Calculated properties

We ran SG4 on a neutral Zn vacancy (site 1 of 4) in Y-Pd-Zn compound YPd4Zn8 (space group C2/m) (26-atom cell, from the pure elements) (remark: doubtful: it includes the strain energy of another functional's geometry) and found that its formation energy E_f is 1.23 eV.
We ran HSE06 hybrid DFT on the platinum palladium indium germanide PtPd4InGe (space group P4/mmm) and found that its density of states N(E) averaged over approximately EF ± 0.4 eV is 0.277 states/eV per atom.
We ran BEEF-vdW on In substituting for Pt in Li2PtH6 (space group Fm-3m) (1 in 8) and found that its M_tot per cell is 0.999 μB and its largest local magnetic moment (spin contribution) is 0.067 μB.
When P substituting for Si in Ge5Si (space group R32) (1 in 8) is calculated with HSE06 hybrid DFT (remark: doubtful: it includes the strain energy of another functional's geometry), the energy of substitution is 0.71 eV.
When NbB (niobium monoboride) (space group Fm-3m) is calculated with r2SCAN meta-GGA, the density of states N(E) averaged over approximately EF ± 0.4 eV is 0.208 states/eV per atom.
We ran HSE06 hybrid DFT on the (100) surface of Cu2HfS2Se (space group C2/m) (9.2 Å film) and found that its ionization potential is 5.36 eV.
When O substituting for N (site 2 of 4) in hafnium zirconium nitride Hf3Zr5N8 (space group P-1) (1 in 16) is calculated with DFT (PBEsol), the density of states N(E) averaged over approximately EF ± 0.4 eV is 0.309 states/eV per atom.
We ran r2SCAN meta-GGA on Cl substituting for O (site 1 of 2) in Zr4O (space group R-3) (1 in 6) and found that its a-axis length is 5.682 angstrom, its length of lattice vector c is 31.57 angstrom, its average of the 6 shortest interatomic distances from the doping site is 2.466 angstrom and its atomic volume change ΔΩ/Ω0 is 2.516 %.
We ran r2SCAN meta-GGA on CoPSe (cobalt phosphoselenide) (space group P2_1/c) and found that its calculated widest band gap in the vicinity of the Fermi level is 0.297 eV and its calculated energy gap between occupied and unoccupied states is 0.297 eV.
We ran r2SCAN meta-GGA on Cl substituting for S in magnesium copper indium sulfide Mg2CuInS4 (space group I-42m) (1 in 16) (remark: doubtful: a missing or small moment may come from starting with too little spin, or none) and found that its energy of substitution is 0.83 eV.
We ran HSE06 hybrid DFT on the (110) surface of Cs2TiF6 (cesium hexafluorotitanate) (space group Fm-3m) (9.5 Å film) and found that its calculated E_gap is 7.09 eV.
We ran HSE06 hybrid DFT on a film with its surfaces parallel to the (100) planes of palladium gold tin antimonide PdAuSn6Sb2 (about 12 Å thick (on the ordered crystal's own axes)) and found that its calculated E_gap is 0.00 eV.
When the (110) surface of Hf-Ir-Al compound HfIr5Al4 (space group P4/mmm) (8.4 Å film) is calculated with r2SCAN meta-GGA, the E_surf is 2.41 J m-2.
When Cs2PoAt6 (space group Fm-3m) is calculated with HISS, the calculated E_gap is 1.86 eV.
We ran sX-LDA on the (11-20) surface of MgPbSe2 (space group R3m) (12.0 Å film) and found that its electron affinity is 3.32 eV.
When Ga3AlP3Sb (space group R3m) is calculated with HSE06 hybrid DFT, the a-axis length is 3.983 angstrom, the length of lattice vector c is 39.13 angstrom, the theoretical density is 4.178 g/cm3, the average distance from each atom to its closest neighbor is 2.396 angstrom and the minimum interatomic distance is 2.352 angstrom.